First-principles data

crystal & symmetry & case & functional & remark & energy of formation [eV] \\
\hline
α-Ga$_{4}$GeO$_{8}$ & - & neutral O$_{\mathrm{i}}$, 26-atom cell, from the pure elements & MACE-MPA-0+D3(BJ) (machine-learned potential) & - & 1.8 \\
WGe$_{2}$ & I4/mmm, tetragonal & neutral V$_{\mathrm{Ge}}$, 27-atom cell, W-rich & GGA-PBEsol & - & 1.5 \\
Bi$_{2}$Sb$_{2}$Se$_{3}$Te$_{3}$ & - & neutral V$_{\mathrm{Se}}$ (next to 3 Bi and 3 Sb) in a sheet, 20-atom cell, from the pure elements & GGA-PBE & - & 1.8 \\
YCoGa$_{5}$ & P4/mmm, tetragonal & neutral Co$_{\mathrm{i}}$, 28-atom cell, from the pure elements & GGA-PBEsol & doubtful: it includes the strain energy of another functional's geometry & 0.4 \\